gas-phase TaH2I3 + AlH3 ligand-exchange product complex before dissociation into TaH3I2 and AlH2I, in the singlet electronic state | ωB97X-D3(BJ) | Ta-I distance (bond that the reaction breaks) 4.56 Å | Ta-I Mayer bond order (bond that the reaction breaks) 0.03 | Al-H distance (bond that the reaction breaks) 2.29 Å | Al-H Mayer bond order (bond that the reaction breaks) 0.07 | Ta-H distance (bond that the reaction forms) 1.75 Å | Ta-H Mayer bond order (bond that the reaction forms) 0.92